DFT results

crystal, space group, case, theory, remark, result
rhombohedral cadmium zirconate, R3c, -0.5% (101̄0) biaxial strain, PBEsol, -, calculated E_g^dir 2.574 eV
tetragonal Ta₂WCrN₂, P4mm, -, PBEsol, -, formation enthalpy -0.88 eV/atom
tetragonal HgAlGaSe₄, I4̄, -, PBEsol+D3, -, electron band mass 0.14 m_0
monoclinic nickel(II) tungstate, P2/c, -3% (100) biaxial strain, PET-OMat-S (machine-learned potential), -, E(ε) − E(0) 16.44 meV/atom; ⟨σ_∥⟩ (tension positive) -8.014 GPa
monoclinic Pd₃Co₃Si₂Ge, Pm, -, MACE-MPA-0 (machine-learned potential), -, formation enthalpy -0.39 eV/atom
orthorhombic GaAlNP, Pmm2, under uniaxial strain of +0.5% in the [100] direction, TPSS, doubtful: it includes the strain energy of another functional's geometry, E(ε) − E(0) 0.491 meV/atom
orthorhombic TaCuAl, Amm2, -, r2SCAN, -, maximum distance from Ta to its first-shell neighbors 3.092 Å
Pd3CuSn4, P-3m1, -, PBE, without LO-TO splitting, highest Γ-point phonon frequency 195 cm-1
Ag4ClI3, P3m1, +1% uniaxial strain along [11-20], LDA, -, average volume per atom 28.0 A^3/atom
BeCd4Zn3Te8, Pm, -, LDA, -, electron band mass 0.09 m_0
Ga3AlP3Sb, Pmm2, on the lattice of Ga3AlAs3Sb, rSCAN, -, electron band mass 0.09 m_0
SnSe, -, sheet, PBEsol, -, VBM depth below vacuum 4.10 eV
monoclinic BaPbZr₂O₆, Pm, -, LDA, -, lowest optical phonon frequency at Γ (imaginary shown as negative) -50.56 cm-1
half-Heusler HfPtGe, -, -, PBE, doubtful, static relative permittivity 21.1
triclinic SbAsNb₂O₈, P1, -, HSEsol, -, calculated VBM–CBM gap 2.79 eV
orthorhombic Ag₅CuSn₂, Pmm2, -, r2SCAN, -, mean density of states in a window of roughly ±0.2 eV centred on E_F 0.268 states/eV per atom